Computed values

According to PBEsol ΔSCF on HSE06 geometries, an N atom (bonded to 3 Si at 1.68 to 1.86 Å; 2.9 Å from the defect's centre; 6.3 Å into the amorphous Si3N4 from the other interface) at an N vacancy (charge -3; 6.2 Å into the amorphous Si3N4 from the interface) in a stack of SiO2 with an underlying Si3N4 layer (remark: atoms' shifts narrowly missed their lab check; one small model of the interface; not converged with the cell's size) has a core-level N 1s binding-energy shift (relative to the mean line inside the amorphous Si3N4 without the defect) of -2.14 eV, an initial-state part of the N 1s shift (relative to the mean line inside the amorphous Si3N4 without the defect) of -1.90 eV and a final-state (screening) part of the N 1s shift (relative to the mean line inside the amorphous Si3N4 without the defect) of -0.24 eV.
According to PBEsol ΔSCF on r2SCAN+rVV10 geometries, an N atom (bonded to 2 C and Si, and to Hf of the surface) of intact adsorbed SiH3(NEt2) on hydroxylated m-HfO2(-111) slab with 2.3 singly coordinated and 2.3 bridge-bonded OH groups per nm² of surface (coverage 0.76 per nm²) (remark: not checked against measurements) has a core-level N 1s binding-energy shift (relative to N bonded to 2 C and Si in gaseous SiH3(NEt2)) of -0.96 eV.
At the r2SCAN ΔSCF on HSE06 geometries level, an N atom (bonded to 2 Si at 1.68 to 1.72 Å and 1 Ga at 1.91 Å; 2.7 Å from the defect's centre; 1.1 Å into the amorphous Si3N4 from the interface at the Ga face (0001) of GaN) at an N dangling bond (backed by two Si and one Ga) (charge -1; 1.2 Å into the amorphous Si3N4 from the interface at the Ga face (0001) of GaN) in a stack of Si3N4 on the polar faces of GaN (remark: atoms' shifts narrowly missed their lab check; one small model of the interface) shows a core-level N 1s binding-energy shift (relative to the same atom without the defect) of -0.75 eV.